Crystal, Space group, Functional, Result
monoclinic SnPb3Se2Te2, Pm, rev-vdW-DF2, ρ 7.497 g cm⁻³; mean NN distance 3.040 Å; length of lattice vector a 4.547 Å; lattice constant b 4.460 Å; lattice parameter c 12.60 Å; lattice parameter β (conventional cell) 90.55 deg
tetragonal indium lithium oxide InLiO, P4/mmm, PBE, ρ 5.508 g cm⁻³; mean NN distance 2.182 Å; length of lattice vector a 3.029 Å; lattice parameter c 4.525 Å; average Li-site bond length (2 nearest neighbors) 2.142 Å
rhombohedral InGaPSb, R3m, PBEsol, ρ 5.204 g cm⁻³; mean NN distance 2.476 Å; length of lattice vector a 4.239 Å; lattice parameter c 20.75 Å; average P-site bond length (4 nearest neighbors) 2.523 Å
Pb2HfSnO6, P4/mmm, PBEsol, ρ 9.792 g cm⁻³; mean NN distance 2.207 Å; length of lattice vector a 4.103 Å; lattice parameter c 8.133 Å; average Sn-site bond length (6 nearest neighbors) 2.042 Å